DFT results

r²SCAN gives Ta₅W₃ (P4/mmm) (ε = -2.4% along [001], all other strain components zero) a N(E) within ~0.2 eV of EF of 0.841 states/eV per atom, an energy relative to the unstrained structure of 10.63 meV atom⁻¹ and a σ_uniaxial (tensile > 0) of -8.527 GPa.

revTPSS gives MgNi₄Si₃Y₂ (P4̄m2) (biaxial ε∥ = +1.5%, (110) plane) a N(E) within ~0.2 eV of EF of 0.680 states/eV per atom.

r2SCAN-L predicts that In₂Ni₅Pd (I4/mmm) has a N(E) within ~0.2 eV of EF of 0.818 states/eV per atom, a spin polarisation near the Fermi level of -62.27 % and a highest spin magnetic moment among all atomic sites of 0.347 μ_B.

GGA-PBEsol predicts that SrMgCdSi2 (P42/mmc) has a N(E) within ~0.2 eV of EF of 0.350 states/eV per atom, a G_Hill of 32.18 GPa, an E_Hill of 81.50 GPa, a C11 of 109.6 GPa, a C12 of 21.36 GPa and a C13 of 39.45 GPa.

LDA predicts that a 2D sheet of ordered NbS₁.₅Te₀.₅ (uniaxial strain of +1.6% parallel to the shortest primitive vector) has a N(E) within ~0.2 eV of EF of 0.857 states/eV per atom, an energy relative to the unstrained structure of 1.281 meV atom⁻¹ and a uniaxial stress (tension positive) of 0.705 N/m.

LDA gives Al₂CuIr (Cmme) (ε = -2.4% along [010], all other strain components zero) a N(E) within ~0.2 eV of EF of 0.087 states/eV per atom.

optPBE-vdW gives In₃Pt₄Tl (Fmmm) a N(E) within ~0.2 eV of EF of 0.414 states/eV per atom.

WC gives Al₃LaPd₂RhY₂ (Amm2) (uniaxially strained by -1.5% along [001]) a N(E) within ~0.2 eV of EF of 0.669 states/eV per atom.

LDA gives Pb4Rh2Au2CN (I4/mmm) (remark: doubtful) a N(E) within ~0.2 eV of EF of 0.413 states/eV per atom.

r²SCAN predicts that Cu₄Pt₅Rh (P4/mmm) has a N(E) within ~0.2 eV of EF of 1.063 states/eV per atom, a G_Hill of 71.38 GPa, an E_Hill of 193.7 GPa, a C11 of 350.3 GPa, a C12 of 158.8 GPa and a C13 of 192.3 GPa.

HSE gives AgSbSn (P3m1) (biaxial ε∥ = +1%, (0001) plane) a N(E) within ~0.2 eV of EF of 0.376 states/eV per atom and an average band velocity magnitude at EF of 9.012 10⁵ m/s.

MGGAC gives BiIrTi₆ (Pm3̄) (P = 3 GPa) a N(E) within ~0.2 eV of EF of 0.942 states/eV per atom.